e + ZrOI → O + ZrI+ + 2e (dissociative ionization, gas phase) | r2SCAN-D4//ωB97X-D3(BJ) (remark: not checked against measurements) | thermodynamic threshold (T = 0 K): 14.37 eV